Calculations on gaseous As(OtBu)3 with PBE0-D3(BJ) yield a minimum As-O distance from the central atom to a ligand of 1.753 Å, a longest As-O bond length, centre to ligand of 1.798 Å, an IAO charge on the central As of 1.21 e and a QTAIM charge on the central As of 1.80 e.